Computed values

## freestanding (100)-oriented antipolar Pbca ZrO2 thin film with a thickness of 6 cation layers, 2 adsorbed NH3 per face per 27 Å² surface unit cell, indices based on a 10.1 × 5.3 × 5.1 Å unit cell
HSE06 on r2SCAN+rVV10 geometries results
remark: not checked against measurements; sensitive to the arrangement of H
absolute difference in E_vac between the top and bottom surfaces: 0.00 eV
ionization potential change ΔI compared with the bare slab (bulk valence band top to vacuum level, both faces averaged): -3.20 eV

## freestanding (-111)-oriented monoclinic HfO2 (P21/c) thin film with a thickness of 5 cation layers, double-sided H2O adsorption, 3 per side per 44 Å² cell
PBEsol on r2SCAN+rVV10 geometries results
remark: not checked against measurements; sensitive to the arrangement of H
absolute difference in E_vac between the top and bottom surfaces: 0.00 eV

## freestanding (-111)-oriented monoclinic Hf0.5Zr0.5O2 (P21/c) thin film with a thickness of 2 cation layers, alternating Hf/Zr layers, coverage of 4 H2O per 44 Å² surface cell on each side
r2SCAN+rVV10 results
remark: not checked against measurements; some molecules are loosely bound and turn easily; sensitive to the arrangement of H
absolute difference in E_vac between the top and bottom surfaces: 0.01 eV
ionization potential change ΔI compared with the bare slab (bulk valence band top to vacuum level, both faces averaged): -1.57 eV